First-principles data

At the transition-state theory on HSE06-D3(BJ)//r2SCAN+rVV10 level, the reaction O-H* + HfCpCl3 → O-Hf(C5H5)Cl2* + HCl (HfCpCl3 = trichloro(cyclopentadienyl)hafnium) on hydroxylated monoclinic ZrO2(-111), with 4.5 bridging OH per nm² (1.33 nm² cell, gas at 10 Pa) (remark: r2SCAN+rVV10 missed its lab check on sticking probabilities; a higher saddle may lie on the way; an unconfirmed saddle; an upper limit; includes a rearrangement of the surface; with estimated vibrations) shows a log10 of the rate constant of the reaction from the adsorbed state in s⁻¹ (250 °C) of -3.6. According to PBE0-D3(BJ)//ωB97X-D3(BJ), the C2H + H channel of gas-phase C2H2 dissociation (parent molecule: acetylene) (remark: not checked against measurements) has a bond dissociation energy at 0 K of 5.63 eV. At the DFT-LDA level, HfO2 (polar orthorhombic, No. 29) doped with Al and Ta on 6.25% and 6.25% of the cation sites respectively (stress-free, one quasi-random Hf28Al2Ta2O64 cell, uniform polarization reversal with the polar and spacer layers swapping roles) (remark: the same calculation in r2SCAN+rVV10 missed its lab check; real films switch at far lower fields) shows an intrinsic coercive field from the path's steepest slope (forward) of 15.9 MV/cm and an intrinsic coercive field from the path's steepest slope (backward) of 14.1 MV/cm. At the r²SCAN level, an O atom (of a hydroxyl; neighbours Zn at 1.96 Å (which has 4 O), In at 2.13 Å (5 O); H at 0.966 Å; 0.97 Å from the defect) at interstitial H (charge +1; as a hydroxyl; nearest metals Zn at 2.5 Å, In at 2.7 Å, Ga at 3.2 Å, Ga at 3.4 Å and Zn at 3.5 Å) in amorphous InGaZnO4 of low density (5.24 g/cm³) (remark: not checked against measurements; a learned potential made the glass; without the cell's charged background, about 0.2 eV higher per unit of positive charge; with the core hole its sign may differ) shows an initial-state O 1s binding-energy shift (relative to its element's mean in the defect-free film) of 0.78 eV and an initial-state O 1s binding-energy shift (relative to the same atom without the defect) of 1.23 eV. At the r2SCAN+rVV10 level, acetic acid adsorbed on amorphous Al2O3 with 7.2 OH per nm² (coverage 0.90 per nm², intact) (remark: one small patch, and a learned potential made the glass; the surface is metastable, as it has a lower form) shows a deformation energy of the surface of 0.88 eV, a deformation energy of the adsorbate of 0.46 eV, an interaction energy of the deformed adsorbate and surface of -2.77 eV and a nonlocal dispersion term of the adsorption energy of -0.22 eV. At the PBE0-D3(BJ) level, the gas-phase reaction AlCl3(PMe3) → AlCl3 + PMe3 shows a Al-P distance to the leaving ligand in the reactant of 2.398 Å, a total Wiberg-Mayer bond order to the leaving ligand of 0.61, a relaxed force constant of the bond that breaks of 122 N/m, a Bader charge on the leaving ligand in the reactant of 0.09 e and an electronic dissociation energy to unrelaxed fragments of 225 kJ/mol. At the r2SCAN+rVV10 level, MoCl5 adsorbed on a full inhibitor layer of trimethoxy(propyl)silane (bound by Si(nPr)(OMe)3 → SiC5H13O2* + CH3O*; 1.3 per nm²), less one molecule per cell, on bare C54-TiSi2(001) (1.57 nm² cell) (remark: the slab has a lower form) shows a shortest distance from the molecule's Cl to the surface's Ti of 2.35 Å, a shortest distance from the molecule's Mo to the surface's Si of 2.51 Å, a height of the precursor's Mo above the undisturbed layer's top heavy atom of -1.7 Å and a net Bader charge of the adsorbed molecule of -2.00 e. At the ωB97M-V//ωB97X-D3(BJ) level, the reactant complex of the gas-phase reaction Si(CH3)2(N(CH3)2)2 + Si(OH)(NH2)3 → Si(CH3)2(N(CH3)2)(OSi(NH2)3) + HN(CH3)2 (singlet; second reactant: a molecular model of a silanol on nitride; surface modeled: silicon nitride) (remark: not checked against measurements) shows an enthalpy at 298 K relative to the separated reactants of -35.6 kJ/mol. At the transition-state theory on RPBE//r2SCAN+rVV10 level, the reaction Ga (adatom) + Ge (top layer) → Ga (top layer) + Ge (adatom) (an adatom's exchange into the top layer) on clean Si(001)-(2×1) capped with a single atomic layer of Ge (2.36 nm² cell) (remark: not checked against measurements) shows a log10 of the rate constant of crossing the barrier in s⁻¹ (400 °C) of 6.8, a log10 of the rate constant of crossing the barrier in s⁻¹ (600 °C) of 8.1, a log10 of the rate constant of crossing the barrier in s⁻¹ (800 °C) of 9.0 and a log10 of the rate constant of crossing the barrier in s⁻¹ (1000 °C) of 9.5. At the r²SCAN level, an H atom (neighbours Ga at 1.62 Å (which has 4 O), Ga at 1.89 Å (4 O); nearest O at 2.48 and 2.63 Å) at an O vacancy holding one H (charge -1; as H on metal; the missing O was bonded to 3 Ga; nearest metals Ga at 1.6 Å, In at 1.8 Å, Ga at 2.1 Å, Ga at 3.1 Å and Ga at 3.4 Å) in amorphous In-Ga oxide (In:Ga = 1:5) (remark: such values missed their lab check, which had only other elements; a learned potential made the glass; metals trap two of the electrons, and in HSE06 such forms are almost never as stable as charge +1) shows a quadrupole coupling C_Q of ²H of 0.090 MHz and a field-gradient asymmetry η of 0.04. At the rev-vdW-DF2//r2SCAN+rVV10 level, the reaction WF6 → WF5* + F* on clean TiN(100) surface (1.16 nm² cell) (remark: r2SCAN+rVV10 missed its lab check on barriers; the path was followed in a higher electronic state) shows an activation barrier (from the adsorbed state) of 0.58 eV and a transition-state energy (relative to the separated reactants) of -2.36 eV. At the r2SCAN ΔSCF on r2SCAN+rVV10 geometries level, a Hf atom (in C6H20HfN3O3Zr; bonded to 3 O, and to 2 O of the surface) of the adsorbed product of the step Hf-O-H* + Zr(NMe2)4 → Hf-O-Zr(NMe2)3* + HNMe2 (earlier: HfCl4 binds at O-H and loses Cl as HCl, then H2O replaces the grafted group's Cl with OH, releasing HCl (three times)) on silanol-terminated SiO2 (α-cristobalite, (101) face) with 4.9 single ≡Si–OH sites per nm² (coverage 0.61 per nm²) (remark: its lab check passed, but had no case like this; its calibration, in a metal, may not carry over; the product may have lower forms; less sure, as electrons probably drifted into a level that the hole pulls down; less sure for a transition metal in a compound) shows a core-level Hf 4f7/2 binding energy (from the vacuum level of the adsorbate-free surface, calibrated to one measured line) of 22.43 eV. According to PBEsol + Landauer transport, Si at the grain boundary of a Σ3 (110) twist bicrystal of bcc Mo (substituting for Mo, 1.19 solute atoms per nm²) (remark: the same calculation in r2SCAN missed its lab check on pure metals' clean boundaries; may not be converged) has a specific resistance added to the clean boundary's of 0.106 fΩ m², a specific resistance of 0.847 fΩ m², a mean electron reflection probability of 50.3 % and a Landauer conductance per area of 0.5944 ×10¹⁵ S/m². At the transition-state theory on r2SCAN+rVV10 level, the reaction Si-O + NH3 → Si-NH2 + H-O of one molecule with one Si-O bond in F-doped silicon oxide (SiOF) with 7 at.% F (amorphous Si36F8O68 model) (at one 1.62 Å bond picked as typical, with the attacked Si bonded to 4 O, and the leaving O to 2 Si at an angle of 142° to the bond) (remark: not checked against measurements; the glass is a bond-switching model; other bonds change too; may be several orders of magnitude too high; no tunnelling or back reaction) shows a log10 of the rate per bond in s⁻¹ (in equilibrium with the gas at 1 bar, 25 °C) of -20.9. According to r²SCAN, the bcc Nb/fcc Rh heterointerface with Nb(110) ∥ Rh(111) as the contact planes (listed from the bottom up, matched at 9:11 surface cells, strained by up to 0.3%, each crystal's close-packed rows turned from the last one's by 5°) (remark: an idealized interface) has a net Bader charge per area of the lower Nb of 5.9 e/nm² and a net Bader charge per area of the upper Rh of -5.9 e/nm². At the r²SCAN level, Fd-3m Si_(1−x)Ga_x with x = 1.56% (7.7×10²⁰ substitutional Ga atoms per cm³) (periodic array of neutral dopants, at the undoped r2SCAN lattice, site symmetry -43m) (remark: not checked against measurements) shows a mean nearest-neighbor distance of Ga of 2.382 Å, a displacement of Ga from the lattice site of 0.00 Å and a mean nearest-neighbor distance of the replaced atom in the undoped host of 2.357 Å. At the CCSD(T) with measured sublimation enthalpies and rev-vdW-DF2's formation energy of the solid level, the reaction Ni(CO)4(gas) + 2 SiH2I2(gas) ⟶ NiSi2(solid) + 4 CO(gas) + 2 H2(gas) + 2 I2(gas) shows a reaction enthalpy at 298 K of 3.22 eV. According to vdW-DF2, the SiH3(NMe2)/Ir(111) adsorption system with no coadsorbates (coverage 0.98 per nm², reacted: split into SiC2H6N (on Ir) and 3 × H (on Ir), 3 Si-H bonds opened) (remark: the same calculation in r2SCAN+rVV10 missed its lab check) has a reactive adsorption energy from the gas (negative if exothermic) of -2.21 eV. At the DD-RSH-CAM level, a Nb-for-Ti substitution (NbTi) in macedonite (PbTiO3) shows a distance from the Nb atom to its nearest neighbour, O (charge +1) of 1.76 Å, a displacement of the Nb atom from the lattice site (charge +1) of 0.09 Å, a distance from the Nb atom to its nearest neighbour, O (charge 0) of 1.78 Å and a displacement of the Nb atom from the lattice site (charge 0) of 0.01 Å. According to optB86b-vdW on r2SCAN geometries, a Ru-for-Ta substitution (RuTa) in Ta4N3 (I4/mmm) (an ordered alloy, the lowest of the inequivalent sites, rich limits set by the pure elements or spontaneous vacancies, ignoring other compounds) (remark: not checked against measurements) has a solution energy (Ta-rich, Ru from bulk Ru) of 2.04 eV and a solution energy (N-rich, Ru from bulk Ru) of 1.25 eV. According to rev-vdW-DF2, CHCHCHCC adsorbate on PtSi(011) with Si termination, indexed with axes b < a < c (remark: the surface itself rearranges) has a net Bader charge on the adsorbate of -2.28 e, a work function change on adsorption (one adsorbate per 1.58 nm²) of -0.29 eV and a highest harmonic wavenumber of the adsorbate of 3082 cm-1. At the r2SCAN-D4//PBE0-D3(BJ) level, the gas-phase reaction H2O2 → H2 + O2 (remark: not checked against measurements) shows a reaction enthalpy at 298 K of 100.2 kJ/mol. According to harmonic transition-state theory on RPBE//rev-vdW-DF2, CH3CH(CH3)CH3* dissociation to CH3C(CH3)CH3* + H* at the (10-15) surface of ruthenium has a log10 of the backward rate constant in s⁻¹ (300 °C, per site at unit coverages) of 6.9 and a log10 of the reaction probability per collision from the gas (300 °C) of -10.5. According to HSE06 on r2SCAN+rVV10 geometries, Mg-doped wurtzite ZnO with Mg on 33.3% of cation sites ((0001) film at +2% biaxial strain, one quasi-random Zn32Mg16O48 cell, uniform polarization reversal through the layered hexagonal structure) (remark: not checked against measurements) has a switching barrier of 135.6 meV per formula unit. At the LAK on r2SCAN geometries level, an In atom (bonded to 6 O; 2.99 Å from the defect) at an O vacancy holding two H (charge 0; as two H on metals; the missing O was bonded to 3 In; nearest metals In at 1.7 Å, In at 2.3 Å, In at 2.3 Å, In at 3.1 Å and In at 3.6 Å) in a-InGaZnO (In:Ga:Zn = 10:1:1) (remark: such values missed their lab check, which had only other elements; a learned potential made the glass) shows a quadrupole coupling C_Q of ¹¹⁵In of 184 MHz. At the r2SCAN-D4//ωB97X-D3(BJ) level, the gas-phase dissociative electron attachment e⁻ + SiF4(NHMe2) → SiF4⁻ + HNMe2 (remark: not checked against measurements) shows a thermochemical threshold energy at 0 K of 0.78 eV. According to HSE, a Br-for-O substitution (BrO) in monoclinic HfO2 (on the O site with 3 Hf neighbours at a mean 2.08 Å, net spin 1 μB at charge 0 and 0 μB at charge -1) has a transition level above valence band (0/-1) of 5.50 eV and a transition level below conduction band (0/-1) of 0.22 eV. At the r²SCAN level, diffusion of the As interstitial or interstitialcy along the Σ7 (321)[-111] symmetric tilt grain boundary in diamond-cubic Si (charge 0) (remark: not checked against measurements) shows a migration barrier (along [-111]) of 2.35 eV, a migration barrier (along [1-45]) of 2.35 eV, a migration barrier in the easiest direction minus the bulk's of 2.19 eV and a migration barrier in the easiest direction minus the bulk's, plus the segregation energy of -1.33 eV. According to r²SCAN, an O atom (bonded to 2 Ga and 1 Zn; 2.97 Å from the defect) at an O vacancy holding one H (charge +1; as H on metal; the missing O was bonded to 2 Ga and 1 Zn; nearest metals Ga at 1.7 Å, Ga at 1.9 Å, Zn at 2.0 Å, In at 3.2 Å and Zn at 3.4 Å) in a-InGaZnO (In:Ga:Zn = 1:1:2) (remark: such values missed their lab check; a learned potential made the glass) has a quadrupole coupling C_Q of ¹⁷O of 4.72 MHz and a field-gradient asymmetry η of 0.71. At the harmonic transition-state theory on r2SCAN+rVV10//rev-vdW-DF2 level, the reaction C2H4* → 2 CH2* on Si-terminated tetragonal WSi2(112) (remark: the same calculation in rev-vdW-DF2 missed its lab check on barriers) shows a log10 of the forward rate constant in s⁻¹ (200 °C) of -4.4, a log10 of the forward rate constant in s⁻¹ (300 °C) of -1.3, a log10 of the forward rate constant in s⁻¹ (400 °C) of 0.9 and a log10 of the reaction probability per collision from the gas (300 °C) of -4.8. According to optB88-vdW//rev-vdW-DF2, CH3N(CH)CHCHNCH3 on the Co/Si-terminated (100) surface of CoSi (remark: the same calculation in rev-vdW-DF2 missed its lab check) has a formation energy (against CH4(g), NH3(g) and H2(g)) of 4.71 eV. According to HSE, O_i near the a-Al2O3/a-InGa3Zn2O8 interface (2.9 Å into the amorphous Al2O3 from interface 2, bonded to 4 Al at charge +2, bonded to 3 Al at charge -2) (remark: one site in one model; a metastable level; the glass itself may hold the carrier; this method missed its lab check; includes rebonding) has a vertical level above valence band of amorphous InGa3Zn2O8 (charge -1 to 0) of 0.11 eV, a relaxation energy after the vertical transition (charge -1 to 0) of 1.98 eV and a mass-weighted displacement ΔQ between the charge states (0/-1) of 13.1 amu^½ Å.